Calculations on Li₃Ge [Fm3̄m] with GGA-PBEsol yield a density of 2.65 g/cm³ and a states at Fermi level of 0.32 per eV per atom.
Calculations on RbNbO₃ (rubidium niobate) [Pbcm] with r2SCAN meta-GGA yield a formation energy of -2.6 eV per atom.
Calculations on BaSn(BO3)2 [R-3] with r2SCAN meta-GGA yield an energy above competing phases of -22 meV/atom.
Calculations on CuScSeS [P3m1] with r2SCAN meta-GGA yield a density of 4.74 g/cm³, an energy above competing phases of 9 meV/atom and a cohesive energy of 4.74 eV/atom.
With HSE06 hybrid DFT, we obtain for Bi₂WO₆ (bismuth tungsten oxide) [Aea2] a theoretical least direct gap of 3.31 eV and a theoretical band gap with spin-orbit coupling of 3.31 eV.
Calculations on NaLi(NO₃)₂ [Pc] with r2SCAN meta-GGA yield an electronic permittivity of 2.35, a lowest optical vibration of 64 cm⁻¹, a highest vibration at Γ, with the longitudinal shift of 1502 cm⁻¹ and a polar coupling factor 1/ε∞ − 1/ε0 of 0.302.
With r2SCAN meta-GGA, we obtain for Mg₂Ti₃B₂O₄ [R3̄m] a theoretical band gap of 0.0 eV.
With r2SCAN meta-GGA, we obtain for Ca₂Pd₃Cd [R3̄m] a magnetic moment of 0.0 μB per atom.